Simulation summary

crystal & symmetry & case & functional & minimum distance between the two niobium atoms [Å] \\
\hline
Hf2Ta5NbC6 & Cm & close dopant pair & DFT-r2SCAN & 3.086 \\
Sc9NbGe6 & P1 & middle pair & DFT-r2SCAN & 3.294 \\